First-principles data

BaPdAgGa (space group R3m) was studied in PBEsol (remark: without LO-TO splitting), where its highest optical phonon frequency at Γ equals 182 1/cm.
Within r2SCAN, trigonal O6SSiSr (space group P312) is found to have a theoretical smallest valence-to-conduction band gap at the same k-point of 5.245 eV.
rhombohedral Al4As2BSb3 (space group R3m) was studied in HSE06, where its average volume per atom equals 24.9 Å^3/atom.
monoclinic GeHfO8Sn2 (space group C2/m) was studied in r2SCAN, where its hole effective mass mh* harmonically averaged over directions equals 1.616 m_e, its G_VRH equals 109.1 GPa, its VRH Young's modulus equals 281.0 GPa, its isotropic Poisson ratio (VRH) equals 0.288 and its polycrystalline longitudinal elastic wave velocity vl equals 7.020 km/s.